Simulation summary

* (100) HfF₄ surface, reaction Hf* + 4 F* + 2 iPrOH(g) → Hf vacancy + HfF2(OiPr)2(g) + 2 HF(g) at a top Hf atom (originally bonded to 6 F), in-plane supercell area: 1.52 nm2: r2SCAN+rVV10 (remark: this method missed its lab check on which materials etch) overall reaction energy per atom removed 4.40 eV
* fivefold-coordinated site on ScF₃(100), reaction Sc* + 3 F* + 3 CH3COOH(g) → Sc vacancy + Sc(CH3COO)3(g) + 3 HF(g) at a top Sc atom (originally bonded to 5 F), in-plane supercell area: 1.62 nm2: rev-vdW-DF2//r2SCAN+rVV10 (remark: r2SCAN+rVV10 missed its lab check on which materials etch; includes a rearrangement of the surface; the vacancy's form may be peculiar to r2SCAN+rVV10) overall reaction energy per atom removed 4.68 eV
* fivefold-coordinated site on the α-AlF₃ (011̄2) surface, reaction Al* + 3 F* + 2 CF3COOH(g) → Al vacancy + AlF(CF3COO)2(g) + 2 HF(g) at a top Al atom (originally bonded to 5 F), in-plane supercell area: 1.92 nm2: rev-vdW-DF2//r2SCAN+rVV10 (remark: r2SCAN+rVV10 missed its lab check on which materials etch) overall reaction energy per atom removed 4.80 eV
* FeF3(01-12) at its fivefold site, reaction Fe* + 3 F* + 3 Al(CH3)3(g) → Fe vacancy + Fe(CH3)3(g) + 3 AlF(CH3)2(g) at a top Fe atom (originally bonded to 5 F), 1.33 nm² cell: RPBE//r2SCAN+rVV10 (remark: r2SCAN+rVV10 missed its lab check on which materials etch) overall reaction energy per atom removed 0.56 eV
* fluorinated monoclinic ZrO2(-111), with 18.0 F per nm², reaction Zr* + 4 F* + 4 C2H6(g) → Zr vacancy + Zr(C2H5)4(g) + 4 HF(g) at a top Zr atom (originally bonded to 6 F; already out on the surface, 6.4 Å from its lattice site), in a rebuilt form of the surface, 1.33 nm² cell: r2SCAN+rVV10 (remark: this method missed its lab check on which materials etch; the surface has many rebuilt forms, and lower ones may exist; the surface is metastable, as it has a lower form) overall reaction energy per atom removed 12.82 eV
* (001) CuCl₂ surface, reaction Cu* + 2 Cl* + 2 Hacnac(g) → Cu vacancy + Cu(acnac)2(g) + 2 HCl(g) (acnac = 4-iminopent-2-en-2-olate) at a top Cu atom (originally bonded to 4 Cl), in-plane supercell area: 1.67 nm2: RPBE//r2SCAN+rVV10 (remark: r2SCAN+rVV10 missed its lab check on which materials etch; a lower magnetic state may exist; its electronic state is in doubt) overall reaction energy per atom removed 1.41 eV
* anatase TiO₂(101) covered with 10.3 F per nm², reaction Ti* + 4 F* + 2 NH3(g) → Ti vacancy + TiF4(NH3)2(g) at a top Ti atom (originally bonded to 4 O and 2 F), in-plane supercell area: 1.16 nm2: rev-vdW-DF2//r2SCAN+rVV10 (remark: not checked against measurements) overall reaction energy per atom removed 1.55 eV
* (110) MgF₂ surface, reaction Mg* + 2 F* + 2 CH3CN(g) → Mg vacancy + MgF2(CH3CN)2(g) at a top Mg atom (originally bonded to 5 F), in-plane supercell area: 1.58 nm2: ωB97M-V//r2SCAN+rVV10 (remark: not checked against measurements) overall reaction energy per atom removed 4.23 eV
* fivefold-coordinated site on GaF₃(011̄2), reaction Ga* + 3 F* + 3 CF3COOH(g) → Ga vacancy + Ga(CF3COO)3(g) + 3 HF(g) at a top Ga atom (originally bonded to 5 F), in-plane supercell area: 2.01 nm2: rev-vdW-DF2//r2SCAN+rVV10 (remark: r2SCAN+rVV10 missed its lab check on which materials etch) overall reaction energy per atom removed 3.37 eV
* fluorinated rutile SnO₂ (110) facet with 9.3 × 10¹⁴ F atoms/cm², reaction Sn* + 4 F* + CH3CN(g) → Sn vacancy + SnF4(CH3CN)(g) at a top Sn atom (originally bonded to 5 O and 1 F), in-plane supercell area: 1.29 nm2: RPBE//r2SCAN+rVV10 (remark: not checked against measurements; sensitive to the slab's thickness) overall reaction energy per atom removed 2.20 eV
* bulk BaF2 in Fm-3m, etch reaction BaF2(s) + TMEDA(g) → BaF2(TMEDA)(g) (TMEDA = tetramethylethylenediamine): r2SCAN+rVV10 overall reaction energy per atom removed 2.79 eV
* SnF4(001), reaction Sn* + 4 F* + 2 CH3COOH(g) → Sn vacancy + SnF2(CH3COO)2(g) + 2 HF(g) at a top Sn atom (originally bonded to 6 F), 1.65 nm² cell: r2SCAN+rVV10 (remark: this method missed its lab check on which materials etch) overall reaction energy per atom removed 3.80 eV
* amorphous form of ZrF₄, reaction Zr* + 4 F* + 2 SiBr4(g) → Zr vacancy + ZrF2Br2(g) + 2 SiFBr3(g) at a top Zr atom (originally bonded to 6 F), in-plane supercell area: 1.39 nm2: ωB97M-V//r2SCAN+rVV10 (remark: r2SCAN+rVV10 missed its lab check on which materials etch; one site of one small amorphous model) overall reaction energy per atom removed 2.33 eV
* crystalline CuCl in F-43m, etch reaction CuCl(s) + CH3OH(g) → Cu(OCH3)(g) + HCl(g): ωB97M-V//r2SCAN+rVV10 (remark: only r2SCAN+rVV10 has a lab check's verdict) overall reaction energy per atom removed 3.80 eV
* crystalline AgCl in Fm-3m, etch reaction AgCl(s) + HBr(g) → AgBr(g) + HCl(g): ωB97M-V//r2SCAN+rVV10 (remark: only r2SCAN+rVV10 has a lab check's verdict) overall reaction energy per atom removed 2.04 eV
* InF3(01-12), reaction In* + 3 F* + 2 N2H4(g) → In vacancy + InF3(N2H4)2(g) at a top In atom (originally bonded to 6 F), 1.17 nm² cell: ωB97M-V//r2SCAN+rVV10 (remark: not checked against measurements) overall reaction energy per atom removed 2.08 eV